Calculated properties

the aqueous equilibrium [Hf(OH)4(H2O)2] + C7H6O2 ⇌ [Hf(C7H5O2)(OH)3(H2O)2] + H2O, ligand, in any protonation state: benzoate / ωB97M-V/C-PCM//B3LYP-D4 with no outer waters (remark: not checked against measurements, and ωB97M-V/SMD's mean absolute error on binding constants is 9.3 log units) / base-10 logarithm of the equilibrium constant at 25 °C: 4.6
aqueous speciation reaction [Pt(OH)4(H2O)2] + CH3N5 = [Pt(CH3N5)(OH)4(H2O)] + H2O, ligand, in any protonation state: 5-aminotetrazolate / ωB97M-V/SMD//B3LYP-D4 with 12 explicit outer waters (remark: not checked against measurements, and ωB97M-V/SMD's mean absolute error on binding constants is 2.5 log units) / base-10 logarithm of the equilibrium constant at 25 °C: 7.0 / standard Gibbs free energy change for the reaction at 25 °C: -39.9 kJ mol⁻¹
the aqueous equilibrium [Ge(OH)5]⁻ + C7H6O3 ⇌ [Ge(C7H4O3)(OH)3]⁻ + 2 H2O, ligand, in any protonation state: salicylate / PBE0-D3(BJ)/SMD//B3LYP-D4 with no outer waters (remark: not checked against measurements, and ωB97M-V/SMD's mean absolute error on binding constants is 9.3 log units) / base-10 logarithm of the equilibrium constant at 25 °C: 6.5
aqueous speciation reaction [Hf(OH)4(H2O)2] + C6H5NO2 = [Hf(C6H4NO2)(OH)3(H2O)2] + H2O, ligand, in any protonation state: picolinate / r2SCAN-D4/SMD//B3LYP-D4 with no outer waters (remark: not checked against measurements, and ωB97M-V/SMD's mean absolute error on binding constants is 9.3 log units) / base-10 logarithm of the equilibrium constant at 25 °C: 5.1
reaction of [WO(OH)3(H2O)2] with C4H6O6 in water to give [WO(C4H4O6)(OH)(H2O)] and 3 H2O, ligand, in any protonation state: L-tartrate / PBE0-D3(BJ)/SMD//B3LYP-D4 with no outer waters (remark: not checked against measurements, and ωB97M-V/SMD's mean absolute error on binding constants is 9.3 log units) / base-10 logarithm of the equilibrium constant at 25 °C: 6.9
[Hf(C5H7O2)(OH)(H2O)4]^2+ + C5H8O2 <=> [Hf(C5H7O2)2(H2O)4]^2+ + H2O (aqueous), ligand, in any protonation state: acetylacetonate / ωB97M-V/SMD//B3LYP-D4 with no outer waters (remark: not checked against measurements, and ωB97M-V/SMD's mean absolute error on binding constants is 9.3 log units) / base-10 logarithm of the equilibrium constant at 25 °C: 5.5 / standard Gibbs free energy change for the reaction at 25 °C: -31.6 kJ mol⁻¹
aqueous-phase addition reaction [WO4]²⁻ + C9H7NO → [WO3(C9H6NO)(OH)]²⁻, ligand, in any protonation state: 8-hydroxyquinolinate / ωB97M-V/SMD//B3LYP-D4 with no outer waters (remark: not checked against measurements, and ωB97M-V/SMD's mean absolute error on binding constants is 9.3 log units) / base-10 logarithm of the equilibrium constant at 25 °C: -2.3 / standard Gibbs free energy change for the reaction at 25 °C: 12.9 kJ mol⁻¹
the aqueous equilibrium [Sb(OH)3] + H4SiO4 ⇌ [Sb(H3SiO4)(OH)2] + H2O, ligand, in any protonation state: silicate / PBE0-D3(BJ)/SMD//B3LYP-D4 with 12 explicit outer waters (remark: not checked against measurements, and ωB97M-V/SMD's mean absolute error on binding constants is 2.5 log units) / base-10 logarithm of the equilibrium constant at 25 °C: 0.9